Computed values

Crystal, Space group, Method, net magnetic moment μ [μB/atom]
Li2EuGe, Pmmn, r2SCAN, 1.8